Computed values

tetragonal Pt$_4$GeSi (P4/mmm, No. 123); MS-B86bl; density of states within about 0.2 eV of the Fermi level 0.265 states/eV per atom
beta-cristobalite silicon dioxide (I-42d, No. 122), +6.75% [100]/[001] shear strain; non-SCC DFTB (tight binding); energy relative to the unstrained cell 5.546 meV/atom; shear stress 2.038 GPa
monoclinic Cs$_3$RbSn$_4$Bi$_4$ (Cm, No. 8), -3% uniaxial deformation along [001]; DFT-r2SCAN; energy relative to the unstrained cell 3.595 meV/atom; uniaxial stress, positive in tension -0.846 GPa
CsBaHgBi (F-43m), on the lattice of RbBaHgBi; TPSS; calculated band gap 0.59 eV
orthorhombic CoCu$_2$O$_3$ (Cmmm, No. 65); DFT-HSE06 (remark: not the ground state; doubtful); net moment 0.17 μB/atom
monoclinic Sn$_4$Zn$_2$S$_3$Se$_3$ (C2/m, No. 12), in the Pb$_4$Zn$_2$S$_3$Se$_3$ lattice; vdW-DF-cx; calculated band gap 0.00 eV
ZrTi2Pd5 (Imm2); DFT-r2SCAN; calculated band gap 0.00 eV
cubic calcium fluoride (CaF$_2$) (Fm-3m, No. 225), +0.5% uniaxial deformation along [111]; MACE-MPA-0 (machine-learned potential); energy relative to the unstrained cell 0.070 meV/atom; uniaxial stress, positive in tension 0.319 GPa
tetragonal LuVNO (P4/mmm, No. 123), (001) plane strained biaxially by +1.5%; DFT-HSE06; volume 12.2 Å³/atom
C7H3F2N (P21/m), at 1 GPa; r2SCAN+D3(BJ) (remark: doubtful); hole mass (harmonic mean over directions) 2.709 m_e
tetragonal Fe$_6$CoPt$_2$Ni (P4mm, No. 99); PBEsol+DMFT; largest lasting moment of a d shell in the paramagnet 2.741 μB; largest instantaneous moment of a d shell 2.918 μB
orthorhombic ScAl$_2$GaN$_4$ (Cmmm, No. 65); DFT-PBEsol; energy of formation -1.17 eV/atom
monoclinic PbCdSn$_4$S$_6$ (P2/m, No. 10), external pressure of 6 GPa; optPBE-vdW; volume 22.9 Å³/atom
trigonal SnMo$_2$S$_2$Se$_4$ (P3m1, No. 156); rev-vdW-DF2; density of states within about 0.2 eV of the Fermi level 0.329 states/eV per atom
orthorhombic Sc$_3$Ni (Cmcm, No. 63); DFT-r2SCAN; energy of formation -0.26 eV/atom
orthorhombic RuAuNi$_4$Si$_6$ (Pmm2, No. 25); optB88-vdW; density of states within about 0.4 eV of the Fermi level 0.330 states/eV per atom
chalcopyrite silver indium diselenide (I-42d, No. 122), +2.4% uniaxial deformation along [001]; rMGGAC (remark: doubtful: the run may have ended in a false, metastable or unconverged electronic or spin state); median energy of the optical transitions 5.463 eV
monoclinic tetrafluoromethane (CF$_4$) (C2/c, No. 15); HISS; calculated smallest direct gap 13.37 eV
ZrGa2F8 (C2/m); PET-MAD-S 1.6 (machine-learned potential); lowest optical phonon at the zone centre (negative if imaginary) 51.89 cm⁻¹
post-perovskite magnesium metagermanate, (001) plane strained biaxially by +1%; DFT-r2SCAN; longest distance from Ge to its first shell of neighbours 1.923 Å; strain normal to the (001) plane -0.400 %
MgZn6S6Se (R3m); PET-OMat-S+D3(BJ) (machine-learned potential); lowest optical phonon at the zone centre (negative if imaginary) 31.72 cm⁻¹
orthorhombic Fe$_5$Co$_6$Ga (Immm, No. 71); DFT-r2SCAN; net moment 2.07 μB/atom
monoclinic MoPt$_2$Se$_6$ (C2/m, No. 12); DFT-HSE06; density of states within about 0.2 eV of the Fermi level 0.116 states/eV per atom; spin polarisation near the Fermi level 56.44 %; largest spin moment on one atom 1.929 μB
monoclinic WTiSn$_2$S$_8$ (C2/m, No. 12); DFT-HSE06; calculated band gap 0.00 eV